Simulation summary

Calculations on Cl-terminated Ge(100)-(2×1) (one Cl per dimer atom) with r2SCAN ΔSCF on r2SCAN+rVV10 geometries (remark: a 3p hole stands in for the 3d one) yield an interior Ge 3d5/2 BE (depth ≈ 6 Å, vs. E_vac, one-point calibration to experiment) of 35.24 eV.